Calculated properties

Calculations on rhombohedral Mn<sub>5</sub>Ca<sub>2</sub>Ba<sub>7</sub>O<sub>20</sub> in No. 166 with r2SCAN+U shifted to the HSE06 gap yield a refractive index at 589 nm (across c) of 2.11 and a refractive index at 589 nm (along c) of 2.25. Calculations on trigonal PuNiYO<sub>6</sub> in No. 163 with r2SCAN+U shifted to the HSE06 gap yield a refractive index at 589 nm (across c) of 2.56 and a refractive index at 589 nm (along c) of 2.38. With r2SCAN+rVV10 shifted to the HSE06 gap, we obtain for tetragonal OsK<sub>2</sub>Br<sub>6</sub> in No. 139 a refractive index at 589 nm (across c) of 2.27 and a refractive index at 589 nm (along c) of 2.57. With r2SCAN shifted to the HSE06 gap, we obtain for Sr2Bi2O2S3 in C2/m a refractive index at 589 nm (at 4° from c) of 2.33, a refractive index at 589 nm (along b) of 3.38 and a refractive index at 589 nm (nearly perpendicular to the bc plane) of 3.41. With r2SCAN shifted to the HSE06 gap, we obtain for Cu2VO4(OH) in P212121 a refractive index at 589 nm (along a) of 2.09, a refractive index at 589 nm (along b) of 2.24 and a refractive index at 589 nm (along c) of 2.16. With r2SCAN shifted to the HSE06 gap, we obtain for orthorhombic PaBa<sub>2</sub>RbO<sub>5</sub> in No. 71 a refractive index at 589 nm (along a) of 1.87, a refractive index at 589 nm (along b) of 1.87 and a refractive index at 589 nm (along c) of 1.94. With r2SCAN+rVV10 shifted to the HSE06 gap, we obtain for orthorhombic UCuRbSe<sub>3</sub> in No. 63 a refractive index at 589 nm (along a) of 2.72, a refractive index at 589 nm (along b) of 2.31 and a refractive index at 589 nm (along c) of 2.92. With r2SCAN+rVV10 shifted to the HSE06 gap, we obtain for triclinic C<sub>10</sub>H<sub>4</sub>F<sub>4</sub>O<sub>2</sub> in No. 2 a refractive index at 589 nm (at 26° from b) of 1.58, a refractive index at 589 nm (at 33° from c) of 1.68 and a refractive index at 589 nm (at 25° from a) of 1.79. With r2SCAN+rVV10 shifted to the HSE06 gap, we obtain for monoclinic C<sub>11</sub>H<sub>18</sub>Cl<sub>3</sub>N<sub>3</sub>O<sub>3</sub> in No. 7 a refractive index at 589 nm (at 56° from a) of 1.60, a refractive index at 589 nm (along b) of 1.63 and a refractive index at 589 nm (at 31° from c) of 1.72. Calculations on hexagonal AlPo in No. 194 with r2SCAN+rVV10 shifted to the HSE06 gap yield a refractive index at 589 nm (across c) of 3.63 and a refractive index at 589 nm (along c) of 3.23. With r2SCAN+rVV10 shifted to the HSE06 gap, we obtain for trigonal PtCdCl<sub>6</sub> in No. 163 a refractive index at 589 nm (across c) of 2.15 and a refractive index at 589 nm (along c) of 2.13. Calculations on tetragonal RhSbO<sub>4</sub> in No. 109 with r2SCAN shifted to the HSE06 gap yield a refractive index at 589 nm (across c) of 2.47 and a refractive index at 589 nm (along c) of 2.65.